First-principles data

Nb5CN4 [#166]
functional: SevenNet-0 (machine-learned potential)
wavenumber of the lowest-lying optical phonon at the Brillouin zone centre (negative if imaginary): 50.63 cm⁻¹

Rh3PtCu3 [#160]
functional: SevenNet-l3i5 (machine-learned potential)
wavenumber of the lowest-lying optical phonon at the Brillouin zone centre (negative if imaginary): 42.76 cm⁻¹

Rb2K2CdBi2 [R-3m]
functional: SevenNet-l3i5 (machine-learned potential)
wavenumber of the lowest-lying optical phonon at the Brillouin zone centre (negative if imaginary): 18.02 cm⁻¹

Ga3Cd2 [#166]
functional: MACE-MPA-0 (machine-learned potential)
wavenumber of the lowest-lying optical phonon at the Brillouin zone centre (negative if imaginary): 47.50 cm⁻¹

Pt2Ni3CuAl6 [#38]
functional: PET-OMat-S (machine-learned potential)
wavenumber of the lowest-lying optical phonon at the Brillouin zone centre (negative if imaginary): 52.89 cm⁻¹

Sr2ZrO2Se2 [#139]
functional: LDA
wavenumber of the lowest-lying optical phonon at the Brillouin zone centre (negative if imaginary): 77.33 cm⁻¹
mean electronic dielectric constant ε∞: 6.625
mean long-wavelength refractive index: 2.574

Cs2SeI6 [#225]
functional: PET-MAD-S 1.6 (machine-learned potential)
wavenumber of the lowest-lying optical phonon at the Brillouin zone centre (negative if imaginary): 12.01 cm⁻¹

BaZnCdGa2 [#44]
functional: HSE06
wavenumber of the lowest-lying optical phonon at the Brillouin zone centre (negative if imaginary): 67.99 cm⁻¹

AuIn3Sb2Te2 [#115]
functional: r²SCAN
wavenumber of the lowest-lying optical phonon at the Brillouin zone centre (negative if imaginary): 17.86 cm⁻¹

Tl2CaPbBr6 [#225]
functional: PET-OMAD-S (machine-learned potential)
wavenumber of the lowest-lying optical phonon at the Brillouin zone centre (negative if imaginary): -52.30 cm⁻¹

C4H3Cl2NS [P21/c], at 1.5 GPa
functional: rVV10
wavenumber of the lowest-lying optical phonon at the Brillouin zone centre (negative if imaginary): 24.92 cm⁻¹

Pb7SnS6Se2 [#10]
functional: MACE-MPA-0 (machine-learned potential)
wavenumber of the lowest-lying optical phonon at the Brillouin zone centre (negative if imaginary): -53.38 cm⁻¹

MnCo5 [#65]
functional: PET-OMat-S (machine-learned potential)
wavenumber of the lowest-lying optical phonon at the Brillouin zone centre (negative if imaginary): 146.8 cm⁻¹

Nb5Au3 [#123]
functional: r²SCAN
wavenumber of the lowest-lying optical phonon at the Brillouin zone centre (negative if imaginary): 40.05 cm⁻¹

Ca2BiTaO6 [Fm-3m]
functional: PBEsol
wavenumber of the lowest-lying optical phonon at the Brillouin zone centre (negative if imaginary): -248.3 cm⁻¹

BaAg2SnSe2Te2 [#42]
functional: PET-OMAD-S (machine-learned potential)
wavenumber of the lowest-lying optical phonon at the Brillouin zone centre (negative if imaginary): -44.36 cm⁻¹